Calculated properties

orthorhombic MgMnZn6 (Amm2) by DFT-PBEsol -> frequency of the lowest Γ-point optical mode (negative values denote imaginary frequencies) -51.57 cm^-1
monoclinic Cu2GeHgS3Te (Cm) by PET-MAD-S 1.6 (machine-learned potential) -> frequency of the lowest Γ-point optical mode (negative values denote imaginary frequencies) 36.94 cm^-1
IrCo4Ni2 (R3m) by MACE-MPA-0 (machine-learned potential) -> frequency of the lowest Γ-point optical mode (negative values denote imaginary frequencies) 56.54 cm^-1
monoclinic MnPSe4 (C2/m) by rVV10 -> frequency of the lowest Γ-point optical mode (negative values denote imaginary frequencies) 101.4 cm^-1
trigonal GaRu3Ti2 (P-3m1) by DFT-PBEsol -> frequency of the lowest Γ-point optical mode (negative values denote imaginary frequencies) 101.6 cm^-1
rhombohedral F6RuTl (R-3m) by DFT-PBEsol (remark: doubtful) -> frequency of the lowest Γ-point optical mode (negative values denote imaginary frequencies) -28.25 cm^-1
hexagonal Al3RhSc3Sn2 (P-62m) by SevenNet-0 (machine-learned potential) -> frequency of the lowest Γ-point optical mode (negative values denote imaginary frequencies) 76.06 cm^-1
Cd2Zn2Se3Te (R3m) by Stillinger-Weber (force field) -> frequency of the lowest Γ-point optical mode (negative values denote imaginary frequencies) 49.04 cm^-1
monoclinic Al4As4InP (Cm) by DFT-PBEsol -> frequency of the lowest Γ-point optical mode (negative values denote imaginary frequencies) 56.85 cm^-1
cubic MoNb (Fd-3m) by PET-OMat-S (machine-learned potential) -> frequency of the lowest Γ-point optical mode (negative values denote imaginary frequencies) 197.3 cm^-1
Ti4MnRh3 (P4/mmm) by DFT-PBEsol -> frequency of the lowest Γ-point optical mode (negative values denote imaginary frequencies) 64.15 cm^-1
tetragonal InMg5Rh4 (P4/mmm) by PET-OMat-S (machine-learned potential) -> frequency of the lowest Γ-point optical mode (negative values denote imaginary frequencies) 54.20 cm^-1
Zr5Ru4Cu (P4/mmm) by DFT-PBEsol -> frequency of the lowest Γ-point optical mode (negative values denote imaginary frequencies) 53.37 cm^-1
tetragonal CoFeNi4Pt4 (P4mm) by DFT-PBEsol -> frequency of the lowest Γ-point optical mode (negative values denote imaginary frequencies) 48.40 cm^-1
orthorhombic CaIrMg2 (Cmcm) by DFT-PBEsol -> frequency of the lowest Γ-point optical mode (negative values denote imaginary frequencies) 57.43 cm^-1
trigonal GeNi4SiSr2 (P-3m1) by PET-OMat-S (machine-learned potential) -> frequency of the lowest Γ-point optical mode (negative values denote imaginary frequencies) 42.14 cm^-1
Ta3Nb4Co6 (R-3m) by DFT-r2SCAN -> frequency of the lowest Γ-point optical mode (negative values denote imaginary frequencies) 83.35 cm^-1
hexagonal B4YZr (P6/mmm) by DFT-PBEsol -> frequency of the lowest Γ-point optical mode (negative values denote imaginary frequencies) 196.6 cm^-1
tetragonal AlInSe2 (I4/mcm) by DFT-PBEsol -> frequency of the lowest Γ-point optical mode (negative values denote imaginary frequencies) 27.45 cm^-1
rhombohedral Al2Co3Ti2 (R3m) by EAM (force field) (remark: doubtful: it relaxed to a cell whose proportions differ from the given one's by over 8%) -> frequency of the lowest Γ-point optical mode (negative values denote imaginary frequencies) 54.47 cm^-1
hexagonal Al3PdSi2Y3 (P-62m) by PET-OMat-S (machine-learned potential) -> frequency of the lowest Γ-point optical mode (negative values denote imaginary frequencies) 116.2 cm^-1
triclinic AgCu3In (P-1) by DFT-PBEsol -> frequency of the lowest Γ-point optical mode (negative values denote imaginary frequencies) 64.66 cm^-1
monoclinic CCrMoSi2Y2 (Cm) by DFT-PBEsol -> frequency of the lowest Γ-point optical mode (negative values denote imaginary frequencies) 152.2 cm^-1
CoNiCu2 (R-3m) by DFT-PBEsol -> frequency of the lowest Γ-point optical mode (negative values denote imaginary frequencies) 96.68 cm^-1